First-principles data

formula; functional; remark; result
amorphous Ti0.84Te0.16O2; r2SCAN+rVV10; a learned potential made the glass; "isochoric specific heat capacity from harmonic phonons at 500 K 0.711 J/(g K); isochoric specific heat capacity from harmonic phonons at 600 K 0.738 J/(g K)"
amorphous Si73Al27 oxynitride with 20% N; r2SCAN+rVV10; a learned potential made the glass; "isochoric specific heat capacity from harmonic phonons at 500 K 0.978 J/(g K); isochoric specific heat capacity from harmonic phonons at 600 K 1.04 J/(g K)"
amorphous Si–C–H (31 at.% Si, 35 at.% C and 34 at.% H, 2.326 g/cm3); r2SCAN+rVV10; a learned potential made the glass; "isochoric specific heat capacity from harmonic phonons at 100 K 0.189 J/(g K); isochoric specific heat capacity from harmonic phonons at 150 K 0.366 J/(g K); isochoric specific heat capacity from harmonic phonons at 200 K 0.544 J/(g K); isochoric specific heat capacity from harmonic phonons at 250 K 0.712 J/(g K); isochoric specific heat capacity from harmonic phonons at room temperature 0.860 J/(g K); isochoric specific heat capacity from harmonic phonons at 400 K 1.09 J/(g K)"
amorphous Hf0.46Al0.26La0.15Zr0.13OxNy (N/(N+O) = 0.34); r2SCAN+rVV10; a learned potential made the glass; "isochoric specific heat capacity from harmonic phonons at 500 K 0.385 J/(g K); isochoric specific heat capacity from harmonic phonons at 600 K 0.399 J/(g K)"